Computed values

crystal, symmetry, system, method, result
Ca2HfZrSb4, P2/m, -, DFT (r2SCAN), average volume per atom 28 Å³ per atom
HfV5, "Cmmm, orthorhombic", -, DFT (r2SCAN), electronic density of states near the Fermi level (within about 0.2 eV) 1.594 states/eV per atom
PbSi3, "Pmmn, orthorhombic", -, DFT-PBEsol, average volume per atom 24 Å³ per atom
La4SbP2Se, "P2/m, monoclinic", in the La4AsP2Se lattice, DFT-PBEsol, computed energy gap 0.0 eV